DFT results

Q: What does DFT-r2SCAN give for a (109)-oriented Fe₆CoRh₂ surface (I4/mmm, No. 139)?
A: The vacuum work function is 4.75 eV.